Simulation summary

Within r2SCAN+SOC, AlHf6As2 (10-10) in No. 189 (d_slab = 12.5 Å) is found to have an electronic density of states near the Fermi level (within about 0.2 eV) of 0.798 states/eV per atom.
Within r2SCAN+rVV10, GaCo4Mn3 in No. 139 is found to have a net magnetization of 1.52 μB/atom.